compound	system	theory	remark	formation energy relative to monoclinic P21/c bulk and gas-phase H2O at 0 K [meV per cation]	relative energy of the parent bulk polymorph, referenced to bulk monoclinic P21/c [meV per cation]
slab model of the tetragonal Hf0.5Zr0.5O2 (101) surface (P42/nmc, free-standing, 8 cation layers)	indexed with a = 3.6 Å, b = 3.6 Å, c = 5.2 Å, alternating Hf/Zr layers, coverage of 4 H2O per 45 Å² surface cell on each side	LDA on r2SCAN+rVV10 geometries	not checked against measurements	-31.9	84.7
vacuum-separated HfO2 (110) slab containing 8 cation planes and constructed from the non-centrosymmetric orthorhombic structure (space group Pca2_1)	bulk P along [001], H2O surface density of 3 per 36 Å² on each of the two faces	r2SCAN on r2SCAN+rVV10 geometries	not checked against measurements	-44.8	61.7